With HSE06 hybrid DFT, we obtain for the (Be_B + Be_B) complex in c-boron nitride (energetically preferred configuration in each charge state) (remark: the spin is unsure; not checked against measurements) a formation energy relative to the unstrained crystal at -1.5% hydrostatic volume strain, defect charge 0 of 202 meV, a formation energy relative to the unstrained crystal at +1.5% hydrostatic volume strain, defect charge 0 of -204 meV, a change in defect formation energy at -2% biaxial strain in the (001) plane, most favorable orientation, charge state 0 of 158 meV, a change in defect formation energy at +2% biaxial strain in the (001) plane, most favorable orientation, charge state 0 of -587 meV, a formation enthalpy change of the defect in charge state 0 with uniaxial loading along [110] to -1% strain, preferred orientation of -29 meV and a formation enthalpy change of the defect in charge state 0 with uniaxial loading along [110] to +1% strain, preferred orientation of -142 meV.